Calculated properties

DD-RSH-CAM gives InBN2 (space group I-42d) a calculated energy band gap of 3.2 eV.

LDA predicts that MgGa2O4 (space group Cmcm) (remark: doubtful: it includes the strain energy of another functional's geometry) has an E<sub>form</sub> of -2.5 eV per atom.

vdW-DF-cx predicts that tetragonal Rh1 Sn2 (space group I4/mcm) (ε<sub>biax</sub> = +2% in the (001) plane) (remark: doubtful) has an energy relative to the unstrained structure of 11.07 meV per atom.

PBEsol predicts that rhombohedral Be1 Cd3 Se1 Te3 (space group R3m) has an orientationally averaged effective hole mass (harmonic average) of 0.184 m₀.

optB88-vdW predicts that TaCrC (space group P3m1) (+1.5% biaxial strain in the (11-20) plane, other dimensions held) has an electronic density of states near the Fermi level (within about 0.2 eV) of 0.468 states/eV per atom and a ⟨v<sub>F</sub>⟩ of 3.730 10⁵ m/s.

r²SCAN+rVV10 gives rhombohedral Bi2 Hf3 (space group R-3m) an E<sub>form</sub> of -0.2 eV per atom.

LDA gives monoclinic ordered Mg<sub>0.25</sub>Cd<sub>0.5</sub>Zn<sub>0.25</sub>Se (space group Pm) (at a pressure of 1 GPa) a volume of 25 Å3/atom.

PBEsol gives tetragonal Nb3 Ta2 Ti1 (space group P4/mmm) (fixed TiTa<sub>2</sub>Mo<sub>3</sub> cell) a wavenumber of the lowest-lying optical phonon at the Brillouin zone centre (negative if imaginary) of 56.58 cm-1.